Computed values

| compound | space group | method | result |
|---|---|---|---|
| SnAl2SrS6 | C2/c, no. 15 | r2SCAN+rVV10 | magnitude of e²qQ/h at the Al site 1.45 MHz; position of the highest-frequency peak in the aluminum NQR spectrum 0.406 MHz; electric field gradient (EFG) Vzz at tin nuclei 4.79 ×10²¹ V/m²; ηQ(Sn) 0.96 |
| In2Ir2Co2MnTi | P-4m2, no. 115 | r2SCAN | magnitude of e²qQ/h at the Mn site 1.90 MHz; position of the highest-frequency peak in the manganese NQR spectrum 0.570 MHz; electric field gradient (EFG) Vzz at cobalt nuclei -1.57 ×10²¹ V/m²; ηQ(Co) 0.01; magnitude of e²qQ/h at the Co site 15.9 MHz; position of the highest-frequency peak in the cobalt NQR spectrum 3.42 MHz |